Computed values

| Crystal | Symmetry | Method | Result |
|---|---|---|---|
| rhombohedral ScTi4N5 | R-3m | DFT-r2SCAN | cell volume per atom 9.8 Å³/atom |
| triclinic Al2(P2O6)(O2) | P-1 | DFT-HSE06 | computed smallest direct band-gap energy Eg,dir 5.60 eV |